Within r2SCAN, O segregated at the Σ5 (310)[001] symmetric tilt grain boundary in fcc Cu (one solute atom per 0.81 nm²) (remark: not checked against measurements) is found to have a surface binding energy of the solute relative to an interstitial site in bulk Cu, negative for binding, at the most stable site on either fracture surface of -2.18 eV.